According to DFT-r2SCAN, oxygen at an interstitial site (Oᵢ) in zinc-blende ZnS (F-43m, no. 216) has an oxygen Bader net charge at a total defect charge of +1 of -1.21 e, an oxygen Bader net charge at a total defect charge of 0 of -1.24 e and an oxygen Bader net charge at a total defect charge of -2 of -1.29 e.
According to DFT-PBEsol, interstitial O in a stack of amorphous Al2O3 between TiN(001) electrodes (2.1 Å inside the electrode from interface 1, 8.6×10¹³ per cm²) (remark: one site in one model; the defect moves or rebonds away from this site) has a Bader charge on O of -1.39 e.
According to DFT-r2SCAN, oxygen at an interstitial site (Oᵢ) in Al1 As8 Ga7 (F-43m, no. 216) (atomically ordered alloy) has an oxygen Bader net charge at a total defect charge of 0 of -1.45 e and an oxygen Bader net charge at a total defect charge of -2 of -1.48 e.